compound & symmetry & functional & remark & net spin moment [μB/atom] \\
\hline
K$_5$IO$_6$ & Cm & PBE & - & 0.00 \\
ordered Cs$_{0.25}$K$_{0.75}$F & C2/m & HSE06 & - & 0.00 \\
Hf3Ta2Pt3 & P63/mcm & PBE & - & 0.00 \\
SrLa$_2$Zn$_3$Sn$_3$ & P$\bar{6}$m2 & r2SCAN & - & 0.00 \\
RbAuTe & P6$_3$/mmc & HSEsol & - & 0.00 \\
CrAsO$_4$ & I4$_1$md & r2SCAN+U+rVV10 & - & 0.00 \\
Rb2AlS2I & C2/m & HSEsol & - & 0.00 \\
BaSiN$_2$ & C2/c & HSE06 & - & 0.00 \\
TlOsOBr$_4$ & C2/m & vdW-DF3-opt2 & - & 0.00 \\
Na8Sr3MgNi4F24 & P1 & r2SCAN & the magnetic order is undecided & 0.10 \\
LaAlTeO$_6$ & P312 & r2SCAN & - & 0.00 \\
NbNi$_2$Si$_2$ & I4/mmm & r2SCAN & - & 0.00 \\
KNiCoTe2 & I-4m2 & r2SCAN & - & 0.00 \\
U$_2$VN$_3$ & Immm & r2SCAN & the magnetic order is undecided & 0.00 \\
Li3MnH5 & P4/mbm & r2SCAN & - & 0.00 \\
CsSrI$_3$ & P4/mmm & rev-vdW-DF2 & - & 0.00 \\
stannite CuZn$_2$GaS$_4$ & - & r2SCAN+rVV10 & - & 0.00 \\
Li$_5$GaSe$_4$ & I$\bar{4}$2m & HSEsol & - & 0.00 \\
WCoSi & Cmcm & PBE & - & 0.00 \\
RbZn$_4$InSb$_4$ & I4 & r2SCAN & - & 0.00 \\
C$_3$H$_3$S$_2$I & Fmm2 & r2SCAN+D4 & - & 0.00 \\
Na$_4$Cr$_3$O$_6$ & R$\bar{3}$m & r2SCAN & - & 0.00 \\
ordered MnSe$_{0.5}$S$_{0.5}$ & P4/nmm & r2SCAN & - & 0.00 \\
KSi$_3$AsSe$_5$ & Cm & r2SCAN & - & 0.00 \\
α-TeI & - & r2SCAN+rVV10 & - & 0.00 \\
KCuSe$_2$ & Pmmm & r2SCAN & - & 0.00 \\
Li$_2$SeBr$_6$ & R$\bar{3}$ & r2SCAN+rVV10 & - & 0.00 \\
LiLaTc$_2$O$_6$ & R32 & r2SCAN & - & 0.00 \\
KPbNbTcO$_6$ & P4mm & r2SCAN & - & 0.00 \\
LuTaO$_4$ & P2$_1$2$_1$2 & r2SCAN & - & 0.00 \\
Mo$_2$OF$_4$ & Cmmm & r2SCAN+U & - & 0.00 \\
ZnMnCr$_4$S$_8$ & F$\bar{4}$3m & r2SCAN & - & 0.50 \\